First-principles data

TiMo2Al2 in P4/mbm, neutral aluminum monovacancy, 30-atom cell, from the pure elements; DFT (PBEsol); defect formation energy 3.00 eV
CrPt6Sb in P4/mmm, neutral platinum monovacancy (next to 8 Pt and 4 Sb), 32-atom cell, from the pure elements; SevenNet-0 (machine-learned potential); defect formation energy 0.22 eV
In3AlN2P2 in Pmm2, neutral antisite phosphorus on the aluminum sublattice, 32-atom cell, from the pure elements; BEEF-vdW (remark: doubtful: it includes the strain energy of another functional's geometry); defect formation energy 1.62 eV
YbAgO2 in R-3m, neutral ytterbium monovacancy, 28-atom cell, from the pure elements; r2SCAN+D3(BJ) (remark: doubtful: it includes the strain energy of another functional's geometry); defect formation energy 11.11 eV
Zr3InN in Cmcm, neutral In vacancy, 30-atom cell, from the pure elements; optB88-vdW (remark: doubtful: it includes the strain energy of another functional's geometry); defect formation energy 2.52 eV
Li2TiF6 in P-31m, neutral F vacancy, 27-atom cell, from the pure elements; r2SCAN+D3(BJ)-ATM; defect formation energy 5.39 eV
GaAl3N3P in Amm2, neutral antisite nitrogen on the phosphorus sublattice, 64-atom cell, from the pure elements; DFT (r2SCAN); defect formation energy -3.08 eV
V2TaNb2C5 in C2/m, neutral V vacancy, 30-atom cell, from the pure elements; DFT (PBEsol); defect formation energy 4.65 eV
Ti3TaWC5 in R3m, neutral carbon monovacancy (site 2 of 5), 40-atom cell, from the pure elements; hybrid DFT (HSE06) (remark: doubtful: it includes the strain energy of another functional's geometry); defect formation energy 0.77 eV
CdHg3ZnTe5 in Cm, neutral mercury monovacancy (site 1 of 3), 30-atom cell, from the pure elements; hybrid DFT (HSE06) (remark: doubtful: it includes the strain energy of another functional's geometry); defect formation energy 2.32 eV
HfPtGe in P31m, neutral H interstitial, 27-atom cell, from the pure elements; PET-OMat-S (machine-learned potential); defect formation energy 0.40 eV
CdHg3Zn4S8 in P3m1, neutral mercury monovacancy (site 1 of 3), 48-atom cell, from the pure elements; r2SCAN+D4 (remark: doubtful: it includes the strain energy of another functional's geometry); defect formation energy 2.40 eV
NaSr3Be3B3O9F4 in R3m, neutral B vacancy, 46-atom cell, from the pure elements; hybrid DFT (HSE06) (remark: doubtful: this method may have relaxed the cell to another structure than the given one); defect formation energy 9.88 eV
NbCuAl in I4mm, neutral niobium monovacancy, 27-atom cell, from the pure elements; SevenNet-l3i5 (machine-learned potential); defect formation energy 1.45 eV
TiRhCu4 in F-43m, neutral Ti-on-Rh antisite, 24-atom cell, from the pure elements; DFT-LDA (remark: doubtful: it includes the strain energy of another functional's geometry); defect formation energy 0.58 eV
MgCdZn4S6 in P3m1, neutral sulfur monovacancy (site 1 of 6), 36-atom cell, from the pure elements; DFT (PBEsol); defect formation energy 3.78 eV
MgCdZn4O6 in P3, neutral Zn vacancy (site 2 of 2), 36-atom cell, from the pure elements; DFT (r2SCAN); defect formation energy 6.66 eV
V2Pd2C in R-3m, neutral Pd vacancy, 35-atom cell, from the pure elements; PET-OMAD-S (machine-learned potential); defect formation energy 2.15 eV
In2BPAs2 in Imm2, neutral boron monovacancy, 30-atom cell, from the pure elements; DFT (r2SCAN); defect formation energy -0.57 eV
Y2RuIr3Ga4 in P-4m2, neutral antisite iridium on the gallium sublattice (site 1 of 3), 30-atom cell, from the pure elements; r2SCAN+SOC (remark: doubtful: it includes the strain energy of another functional's geometry); defect formation energy 1.57 eV
HfZr3S7Se in P3m1, neutral sulfur monovacancy (site 1 of 7), 36-atom cell, from the pure elements; r2SCAN+D3(BJ); defect formation energy 3.85 eV
PtPdIn in C2/m, neutral platinum monovacancy (next to 4 In, 6 Pd and 2 Pt), 36-atom cell, from the pure elements; r2SCAN+SOC (remark: doubtful: it includes the strain energy of another functional's geometry); defect formation energy 0.80 eV
ZrTi3V2Si6 in Pm, neutral antisite zirconium on the vanadium sublattice (next to 8 Si, 2 Ti and 2 V), 24-atom cell, from the pure elements; r2SCAN+SOC (remark: doubtful: it includes the strain energy of another functional's geometry); defect formation energy 0.37 eV
Ta3CSe3, neutral tantalum monovacancy in a sheet, 28-atom cell, from the pure elements; BEEF-vdW (remark: doubtful: it includes the strain energy of another functional's geometry); defect formation energy 3.67 eV
ScZr2InN in P4/mmm, neutral indium monovacancy, 30-atom cell, from the pure elements; DFT (PBEsol); defect formation energy 3.39 eV
Ca2HgBr6 in C2/m, neutral calcium monovacancy, 27-atom cell, from the pure elements; r2SCAN+D4 (remark: doubtful: it includes the strain energy of another functional's geometry); defect formation energy 8.62 eV
Ca4Pt3 in R-3m, neutral Ca vacancy (5-fold site), 28-atom cell, Pt-rich; SevenNet-l3i5 (machine-learned potential); defect formation energy 0.45 eV
Hf4InGa in P4/mcc, neutral native indium interstitial, 24-atom cell, from the pure elements; OFR2 (remark: doubtful: it includes the strain energy of another functional's geometry); defect formation energy 2.81 eV
VB3 in R-3m, neutral native boron interstitial, 32-atom cell, V-rich; mBEEF (remark: doubtful: it includes the strain energy of another functional's geometry); defect formation energy 3.30 eV
ScPd in Pm-3m, neutral oxygen interstitial defect, 32-atom cell, Sc-rich; vdW-DF2 (remark: doubtful: it includes the strain energy of another functional's geometry); defect formation energy -3.51 eV
ScZrSi in P4/nmm, neutral antisite zirconium on the scandium sublattice, 24-atom cell, from the pure elements; DFT (r2SCAN); defect formation energy 0.11 eV
RaB2SnO6 in R-3, neutral radium monovacancy, 40-atom cell, from the pure elements; DFT (PBEsol) (remark: doubtful: the cell's symmetry or starting geometry may have kept it from a lower structure); defect formation energy 10.27 eV